First-principles data

crystal  case  theory  remark  result
initially bare monoclinic ZrO2(-111), then modified (O replaced by 2 F: 6.8 per nm²)  recoil ejection of ZrF from the surface, kick along the outward normal to the group ZrF as a whole with ligands that it shared with its neighbours, which has 4 Zr-O, 3 Zr-F and 1 F-Zr bonds to the surface and whose Zr lies 2.95 Å below the highest atom, 1.33 nm² cell at 0 K, one trajectory after a recoil of 14.21 eV  r2SCAN molecular dynamics  may be off, as the trajectory didn't conserve energy well  polar ejection angle θ of ZrF2O at the moment of escape 6 degrees; lateral kinetic energy of ZrF2O as it clears the surface 0.02 eV; rovibrational kinetic energy of ZrF2O as it clears the surface 0.62 eV; E_kin of the slab at the instant the ejected ZrF2O clears the surface 3.17 eV; max atomic displacement (slab atoms, at the time of ZrF2O escape) 2.48 Å
rearranged form of bare β-Ga2O3(010), then modified (O replaced by 2 Cl: 0.7 per nm²)  recoil ejection of GaCl from the surface, kick along the outward normal to the group GaCl as a whole with ligands that it shared with its neighbours, which has 3 Ga-O and 1 Cl-Ga bonds to the surface and whose Ga lies 0.93 Å below the highest atom, 1.37 nm² cell at 0 K, one trajectory after a recoil of 10.31 eV  r2SCAN molecular dynamics  -  polar ejection angle θ of GaClO at the moment of escape 55 degrees; lateral kinetic energy of GaClO as it clears the surface 1.25 eV; rovibrational kinetic energy of GaClO as it clears the surface 0.42 eV; E_kin of the slab at the instant the ejected GaClO clears the surface 1.38 eV; max atomic displacement (slab atoms, at the time of GaClO escape) 0.63 Å
I-modified H-Si(111) (originally one H on each top Si, 5.2 I/nm² in place of H)  recoil ejection of SiI from the surface, single trajectory, recoil energy 29.17 eV, whole SiI group kicked along the outward surface normal, 3 Si–Si bonds to the surface, group's Si atom 2.45 Å below the topmost atom, 1.15 nm² cell, 0 K  r2SCAN molecular dynamics  -  polar ejection angle θ as the Si clears the surface 1 degrees; surface-parallel component of the Si kinetic energy at escape 0.00 eV; slab kinetic energy at the moment of Si escape 1.23 eV; maximum atomic displacement in the slab as the Si atom clears the surface 0.29 Å
initially bare monoclinic HfO2(-111), then modified (O replaced by 2 Cl: 3.1 per nm²)  recoil ejection of Hf from the surface, kick along the outward normal to the Hf atom, which has 4 Hf-O and 2 Hf-Cl bonds to the surface and lies 2.33 Å below the highest atom, 1.31 nm² cell at 0 K, one trajectory after a recoil of 21.91 eV  r2SCAN molecular dynamics  may be off, as the trajectory didn't conserve energy well  polar ejection angle θ of HfCl2O at the moment of escape 57 degrees; lateral kinetic energy of HfCl2O as it clears the surface 1.34 eV; rovibrational kinetic energy of HfCl2O as it clears the surface 2.31 eV; E_kin of the slab at the instant the ejected HfCl2O clears the surface 4.62 eV; max atomic displacement (slab atoms, at the time of HfCl2O escape) 1.92 Å